compound, symmetry, case, theory, EA [eV]
Ba2PCl, "R-3m, rhombohedral", "(11-20) slab, d_slab = 9.1 Å", PBEsol, 1.91